ωB97M-V//r2SCAN+rVV10 gives NH3 on AlN(0001) with 0.75 F per top Al atom (molecular adsorbate, areal density 1.00 nm⁻²) (remark: not checked against measurements; the slab has an unscreened polarization field; a bond of the surface opens) an adsorption energy E_ads (negative = exothermic) of -2.65 eV.
PBEsol ΔSCF on r2SCAN+rVV10 geometries predicts that a C atom (bonded to H and 2 N; C-N 1.33 to 1.35 Å) of intact adsorbed 1,2,4-triazole on TiN(100) (clean surface) (adsorbed at an areal density of 0.86/nm²) (remark: not checked against measurements) has a core-level C 1s binding-energy shift (relative to C bonded to H and 2 N in gaseous triazole, 1.32 and 1.36 Å from its heavy neighbours, after adding the adsorbate-free surface's work function) of -2.78 eV.
HSE gives near-interfacial interstitial H in a stack of nitrided SiO2 on the polar faces of 4H-SiC (1.2 Å into the amorphous SiO2 from interface 2, the C face, (000-1), of 4H-SiC against nitrided SiO2, bonded to 1 N at charge +1, bonded to 1 O at charge -1) (remark: one site in one model; the H stays a proton, with its electrons on the stack's own atoms) a net spin moment of the cell at charge -1 of 0.00 μB, a nearest-neighbour distance of the H atom (H–O), q = -1 of 1.021 Å and a partial charge of the hydrogen atom from intrinsic atomic orbitals, charge state -1 of 0.34 e.
r2SCAN+rVV10 gives bare HfO2(001) (monoclinic, rearranged, 2.8 O replaced per nm², 2 Cl added per O removed) (surface unit cell of 1.05 nm²) (remark: a rebuilt layer, which a real surface needn't reach) a ⟨q_Bader⟩, added Cl, CN_Hf = 2 of -0.69 e and a r(Cl-Hf), average bond length for added Cl atoms bonded to 2 Hf of 2.615 Å.
r2SCAN+rVV10 gives an N atom (bonded to 2 C and Si) of intact adsorbed SiH(NMe2)3 on bare NiAl(110) (coverage 1.08 per nm²) (remark: at best metastable, as a reacted form is lower) a N-C bond distance of 1.45 Å, a N-Si bond distance of 1.71 Å and a height relative to the topmost heavy atom of the surface before adsorption of 4.8 Å.
HSE predicts that H_i near the SiO2/Si0.75Ge0.25(110) interface, Si0.75Ge0.25 coherently strained to Si (0.1 Å into the Si0.75Ge0.25 from interface 2, bonded to 1 O at charge +1, bonded to 1 Si at charge -1) (remark: one site in one model; shallow levels aren't counted; its depth differs with its charge) has an equilibrium trap charge state with the Fermi level at E_v of Si0.75Ge0.25 of 1 e and a stable charge state at the CBM of Si0.75Ge0.25 of -1 e.
PBE0-D3(BJ)//ωB97X-D3(BJ) gives the gas-phase dissociative electron attachment e⁻ + pyrrole → C4H4N⁻ (SMILES C1=C[N]C=C1) + H (remark: not checked against measurements) a 0 K thermochemical limit for the reaction of 1.94 eV.
B2GP-PLYP-D3(BJ)//ωB97X-D3(BJ) gives the gas-phase dissociative electron attachment e⁻ + Zr(OEt)4 → Zr(OEt)3⁻ + OEt (remark: not checked against measurements; a structure keeps a stray imaginary mode) a 0 K thermochemical limit for the reaction of 4.63 eV.
GGA-PBEsol predicts that an uncharged 180° domain wall in a CuInP2S6-type monolayer of CuInP2S6 (at +2% biaxial strain, started between two rows of mobile ions, two walls per 2 cells) (remark: not checked against measurements; the wall may be at a saddle, and functionals differ widely) has a DW energy E_DW (negative if the striped state is preferred) of -8.65 meV/Å and a maximum polar displacement within a domain as a fraction of the single-domain value of 1.03.
RPBE on r2SCAN+rVV10 geometries predicts that the short-circuited W(110)/Pca2_1-Hf0.5Zr0.5O2(001)/W(110) heterostructure (8 cation planes thick, ordered alloy, bcc W strained to fit the film, abrupt single-domain model, polarization counted from cubic fluorite, with 1/2 O removed and 1/2 N added for each outermost cation at its top interface, polarized toward the top interface) (remark: the same calculation in HSE06 missed its lab check) has an electron barrier height for polarization directed away from the interface of 1.34 eV, an electron barrier height for polarization directed toward the interface of 1.07 eV, a Schottky barrier for holes Φ_Bp (P away from the contact) of 2.83 eV and an E_F − E_V at the interface that the polarisation points towards of 3.09 eV.
r2SCAN on HSE06 geometries predicts that the point defect V_Zr in zircon (ZrSiO4) (charge -3, spin 1/2, about Cs symmetry, nucleus: Zr with 8 O at 1.97 to 2.38 Å, 2.37 Å from the atom with the most spin) (remark: this charge is never the stable one; the state is in doubt; the isotropic part lacks core polarization; in a test radical the isotropic part was over 25% off the all-electron value) has a Zr-91 spin-dipolar hyperfine constant A_dip (A∥ = A_iso + 2A_dip) of 0.41 MHz.
r²SCAN predicts that the Au adatom on Al/Au-terminated P21/m AuAl(10-1) (ideal cut, lowest-energy termination, cell with β = 92°) (remark: not checked against measurements; may depend on the cell's size; this ideal face wouldn't be stable in equilibrium) has an effective formation energy with chemical potentials set by the stoichiometric bulk crystal at 300 °C of 0.11 eV.